Calculated properties

* Cs2WCl2F4 (C2/m): r²SCAN+U+rVV10 nearest-neighbour W–F distance 1.96 angstrom, nearest-neighbour W–Cl distance 2.44 angstrom, nearest-neighbour Cs–F distance 3.14 angstrom
* Ag2CdGeTe4 (I-4): r²SCAN+rVV10 shear elastic modulus 13.6 GPa, modulus of elasticity 37.2 GPa, Poisson's coefficient ν 0.37, volumetric mass density 5.97 g/cm^3, incompressibility K 46.0 GPa, universal anisotropy 0.91